compound; space group; theory; result
Sr2Ag4GeSb3; P-4m2; r²SCAN+rVV10; "interband imaginary permittivity ε″ at 0.5 eV 87; interband imaginary permittivity ε″ at 0.75 eV 32; interband imaginary permittivity ε″ at 1 eV 22; interband imaginary permittivity ε″ at 1.25 eV 13; interband imaginary permittivity ε″ at 1.5 eV 9.3; interband imaginary permittivity ε″ at 2 eV 11"
Y6IrS5; C2/m; DFT (r2SCAN); "interband imaginary permittivity ε″ at 0.5 eV 43; interband imaginary permittivity ε″ at 0.75 eV 27; interband imaginary permittivity ε″ at 1 eV 19; interband imaginary permittivity ε″ at 1.25 eV 14; interband imaginary permittivity ε″ at 1.5 eV 14; interband imaginary permittivity ε″ at 2 eV 8.8"
ScMgAg; Pnma; DFT (r2SCAN); "interband imaginary permittivity ε″ at 3 eV 6.4; interband imaginary permittivity ε″ at 5 eV 6.5"
SrPt6Ga12; R-3m; DFT (r2SCAN); "interband imaginary permittivity ε″ at 0.5 eV 56; interband imaginary permittivity ε″ at 0.75 eV 36; interband imaginary permittivity ε″ at 1 eV 29; interband imaginary permittivity ε″ at 1.25 eV 34; interband imaginary permittivity ε″ at 1.5 eV 36; interband imaginary permittivity ε″ at 2 eV 30"
Hf2ZrRu5B2; P4/mbm; DFT (r2SCAN); "interband imaginary permittivity ε″ at 0.5 eV 55; interband imaginary permittivity ε″ at 0.75 eV 36; interband imaginary permittivity ε″ at 1 eV 21; interband imaginary permittivity ε″ at 1.25 eV 15; interband imaginary permittivity ε″ at 1.5 eV 14; interband imaginary permittivity ε″ at 2 eV 20"
ZrNi5P2; Immm; DFT (r2SCAN); "interband imaginary permittivity ε″ at 0.5 eV 88; interband imaginary permittivity ε″ at 0.75 eV 40; interband imaginary permittivity ε″ at 1 eV 28; interband imaginary permittivity ε″ at 1.25 eV 24; interband imaginary permittivity ε″ at 1.5 eV 23; interband imaginary permittivity ε″ at 2 eV 17"
VW4Cr5; P4/mmm; DFT (r2SCAN); "interband imaginary permittivity ε″ at 0.5 eV 49; interband imaginary permittivity ε″ at 0.75 eV 31; interband imaginary permittivity ε″ at 1 eV 32; interband imaginary permittivity ε″ at 1.25 eV 35; interband imaginary permittivity ε″ at 1.5 eV 40; interband imaginary permittivity ε″ at 2 eV 34"
Cu3Ag2Ga8; P2/m; DFT (r2SCAN); "interband imaginary permittivity ε″ at 0.5 eV 92; interband imaginary permittivity ε″ at 0.75 eV 69; interband imaginary permittivity ε″ at 1 eV 50; interband imaginary permittivity ε″ at 1.25 eV 43; interband imaginary permittivity ε″ at 1.5 eV 39; interband imaginary permittivity ε″ at 2 eV 28"
FeB-type TiSi; Pnma; DFT (r2SCAN); "interband imaginary permittivity ε″ at 0.5 eV 73; interband imaginary permittivity ε″ at 0.75 eV 47; interband imaginary permittivity ε″ at 1 eV 39; interband imaginary permittivity ε″ at 1.25 eV 31; interband imaginary permittivity ε″ at 1.5 eV 25; interband imaginary permittivity ε″ at 2 eV 19"
Cr3N2; I4/mmm; DFT (r2SCAN); "interband imaginary permittivity ε″ at 0.5 eV 21; interband imaginary permittivity ε″ at 0.75 eV 22; interband imaginary permittivity ε″ at 1 eV 39; interband imaginary permittivity ε″ at 1.25 eV 21; interband imaginary permittivity ε″ at 1.5 eV 18; interband imaginary permittivity ε″ at 2 eV 18"
Sc3Zn3C; Fd-3m; DFT (r2SCAN); "interband imaginary permittivity ε″ at 0.5 eV 55; interband imaginary permittivity ε″ at 0.75 eV 41; interband imaginary permittivity ε″ at 1 eV 34; interband imaginary permittivity ε″ at 1.25 eV 25; interband imaginary permittivity ε″ at 1.5 eV 23; interband imaginary permittivity ε″ at 2 eV 16"
Hf6BBi2; P-62m; DFT (r2SCAN); "interband imaginary permittivity ε″ at 3 eV 11; interband imaginary permittivity ε″ at 5 eV 9.1"
Th2OsInPb; P21/m; DFT (r2SCAN); "interband imaginary permittivity ε″ at 0.5 eV 85; interband imaginary permittivity ε″ at 0.75 eV 54; interband imaginary permittivity ε″ at 1 eV 43; interband imaginary permittivity ε″ at 1.25 eV 37; interband imaginary permittivity ε″ at 1.5 eV 30; interband imaginary permittivity ε″ at 2 eV 20"
CaAg2Al3; P6/mmm; DFT (r2SCAN); "interband imaginary permittivity ε″ at 0.5 eV 40; interband imaginary permittivity ε″ at 0.75 eV 15; interband imaginary permittivity ε″ at 1 eV 16; interband imaginary permittivity ε″ at 1.25 eV 27; interband imaginary permittivity ε″ at 1.5 eV 35; interband imaginary permittivity ε″ at 2 eV 18"
W2Co21B6; Fm-3m; DFT (r2SCAN); "interband imaginary permittivity ε″ at 3 eV 19; interband imaginary permittivity ε″ at 5 eV 9.1"
Sr2RuAuN; P4/mmm; DFT (r2SCAN); "interband imaginary permittivity ε″ at 3 eV 6.2; interband imaginary permittivity ε″ at 5 eV 4.1"